- unsupported 5-cation-layer HfO₂ (100) slab cleaved from the tetragonal P42/nmc phase, Miller indices referred to a 3.6 × 3.6 × 5.2 Å cell, clean surface: r²SCAN+rVV10 (remark: not checked against measurements) ECN of cation layer 1 from each surface, averaged over the two sides 5.7, ECN of cation layer 2 from each surface, averaged over the two sides 7.1, ECN of cation layer 3 from each surface, averaged over the two sides 6.2